## Hg5 S3 Se3 Zn1 in P3m1, Sb_Se (site 1 of 3), on 1 of 9 sublattice sites
vdW-DF-cx results
remark: doubtful: it includes the strain energy of another functional's geometry
energy of substitution: 1.3 eV

## Ge3 Ir4 La2 Rh1 in C222, Ag_Ir (site 1 of 3), on 1 of 12 sublattice sites
r2SCAN results
energy of substitution: 1.7 eV

## 2H-AgAlO₂, silver-site vanadium, on 1 of 8 sublattice sites
r2SCAN+rVV10 results
energy of substitution: 0.2 eV

## Al1 Cr1 Fe2 in P4/mmm, W_Cr, on 1 of 8 sublattice sites
PBEsol results
energy of substitution: -0.1 eV

## Bi3 In1 Se6 in P2₁/m, S_Se (site 2 of 6), on 1 of 24 sublattice sites
PBEsol results
energy of substitution: 0.0 eV

## beta-Ti₃Au, Ca_Ti, on 1 of 24 sublattice sites
r2SCAN results
energy of substitution: 2.4 eV

## Ba2 Cu5 La1 S6 in C2/m, Sb_S (3-fold site), on 1 of 12 sublattice sites
PET-OMat-S+D3(BJ) (machine-learned potential) results
energy of substitution: 2.2 eV

## Au2 K1 P1 Se4 in I222, Sb_P, on 1 of 4 sublattice sites
r2SCAN results
energy of substitution: 0.1 eV

## Pt2 Si1 in P31m, Zn_Pt (4-fold site), on 1 of 18 sublattice sites
HSE06 results
energy of substitution: 1.2 eV

## IrN2 in P21/c, Al substituting for N (site 1 of 2), 1 in 24
r2SCAN results
remark: doubtful
energy of substitution: 2.7 eV

## La2 N3 Ru1 in Immm, S_N (next to 2 Ru), on 1 of 15 sublattice sites
HSE06 results
remark: doubtful: the run may have ended in a false, metastable or unconverged electronic or spin state
energy of substitution: -0.3 eV

## ordered PtSe₁.₅Te₀.₅ in P2/m, Bi_Te, on 1 of 4 sublattice sites
HSE06 results
remark: doubtful: it includes the strain energy of another functional's geometry
energy of substitution: 0.3 eV